1. hexagonal Hf2Be17 intermetallic (P6_3/mmc): r2SCAN meta-GGA unscreened plasma energy of free electrons 4.21 eV, least unscreened plasma energy over polarisations 3.94 eV, lowest plasmon 18.89 eV, sunlight absorbed by an opaque piece 44 %, daylight through a 10 nm film 24 %, width of hyperbolic range 0.00 eV
2. orthorhombic BaSrPd2 intermetallic (Amm2): r2SCAN meta-GGA unscreened plasma energy of free electrons 1.59 eV, least unscreened plasma energy over polarisations 1.16 eV, lowest plasmon 6.09 eV, sunlight absorbed by an opaque piece 52 %, daylight through a 10 nm film 38 %, width of hyperbolic range 0.00 eV
3. tetragonal V5W4Mo intermetallic (P4/mmm): r2SCAN meta-GGA unscreened plasma energy of free electrons 7.37 eV, least unscreened plasma energy over polarisations 6.91 eV, lowest plasmon 11.85 eV, sunlight absorbed by an opaque piece 35 %, daylight through a 10 nm film 17 %, width of hyperbolic range 0.00 eV
4. AgIn2Ga2 (P4/mbm): r2SCAN meta-GGA unscreened plasma energy of free electrons 7.57 eV, least unscreened plasma energy over polarisations 6.91 eV, lowest plasmon 11.61 eV, plasmonic quality −ε1/ε2 at 633 nm 1.5, sunlight absorbed by an opaque piece 15 %, daylight through a 10 nm film 14 %
5. monoclinic NaAgF5 (sodium silver fluoride) (C2/c): r2SCAN meta-GGA unscreened plasma energy of free electrons 2.77 eV, least unscreened plasma energy over polarisations 0.08 eV, lowest plasmon 3.75 eV, interband onset 17.79 eV, width of clear window above plasmon 14.04 eV, sunlight absorbed by an opaque piece 62 %
6. tetragonal TmB2C2 (P4/mbm): r2SCAN meta-GGA unscreened plasma energy of free electrons 5.35 eV, lowest plasmon 1.72 eV, width of clear window above plasmon 0.00 eV, sunlight absorbed by an opaque piece 46 %, daylight through a 10 nm film 64 %, width of hyperbolic range 0.17 eV
7. tetragonal SrIr4Si3 (strontium iridium silicide) (P4/mmm): r2SCAN meta-GGA unscreened plasma energy of free electrons 4.93 eV, least unscreened plasma energy over polarisations 4.62 eV, lowest plasmon 20.59 eV, sunlight absorbed by an opaque piece 44 %, daylight through a 10 nm film 29 %, width of hyperbolic range 0.00 eV
8. LaPtP (I41md): r2SCAN meta-GGA unscreened plasma energy of free electrons 2.52 eV, least unscreened plasma energy over polarisations 1.91 eV, lowest plasmon 14.00 eV, sunlight absorbed by an opaque piece 56 %, daylight through a 10 nm film 35 %, width of hyperbolic range 0.00 eV
9. VMo2Ir3 (Pmmm): r2SCAN meta-GGA unscreened plasma energy of free electrons 6.74 eV, least unscreened plasma energy over polarisations 6.64 eV, lowest plasmon 13.07 eV, sunlight absorbed by an opaque piece 34 %, daylight through a 10 nm film 10 %, width of hyperbolic range 0.00 eV
10. tetragonal TiMnCo2Ir2Ga2 (P-4m2): r2SCAN meta-GGA unscreened plasma energy of free electrons 2.59 eV, least unscreened plasma energy over polarisations 2.06 eV, lowest plasmon 19.33 eV, sunlight absorbed by an opaque piece 49 %, daylight through a 10 nm film 17 %, width of hyperbolic range 0.00 eV
11. hexagonal La2Pd2SiP (P-6m2): r2SCAN meta-GGA unscreened plasma energy of free electrons 3.16 eV, least unscreened plasma energy over polarisations 0.93 eV, lowest plasmon 13.68 eV, sunlight absorbed by an opaque piece 51 %, daylight through a 10 nm film 44 %, width of hyperbolic range 0.08 eV
12. monoclinic Hf4Te5S (C2/m): r²SCAN+rVV10 unscreened plasma energy of free electrons 2.63 eV, least unscreened plasma energy over polarisations 0.77 eV, lowest plasmon 18.58 eV, sunlight absorbed by an opaque piece 54 %, daylight through a 10 nm film 25 %, width of hyperbolic range 0.39 eV
13. tetragonal SrPt4Si4 (strontium platinum silicide) (I422): r2SCAN meta-GGA unscreened plasma energy of free electrons 2.55 eV, least unscreened plasma energy over polarisations 2.49 eV, lowest plasmon 17.62 eV, sunlight absorbed by an opaque piece 58 %, daylight through a 10 nm film 32 %, width of hyperbolic range 0.00 eV
14. tetragonal SrCu4Sn2 intermetallic (I4/mcm): r2SCAN meta-GGA unscreened plasma energy of free electrons 4.80 eV, least unscreened plasma energy over polarisations 4.71 eV, lowest plasmon 13.10 eV, sunlight absorbed by an opaque piece 44 %, daylight through a 10 nm film 25 %, width of hyperbolic range 0.00 eV
15. rhombohedral La4BiTe3 (lanthanum bismuth telluride) (R-3m): r²SCAN+rVV10 unscreened plasma energy of free electrons 3.90 eV, least unscreened plasma energy over polarisations 3.53 eV, lowest plasmon 10.42 eV, sunlight absorbed by an opaque piece 59 %, daylight through a 10 nm film 58 %, width of hyperbolic range 0.00 eV
16. hexagonal Mg2Rh12P7 (magnesium rhodium phosphide) (P-6): r2SCAN meta-GGA unscreened plasma energy of free electrons 2.12 eV, least unscreened plasma energy over polarisations 1.62 eV, lowest plasmon 21.13 eV, sunlight absorbed by an opaque piece 47 %, daylight through a 10 nm film 22 %, width of hyperbolic range 0.00 eV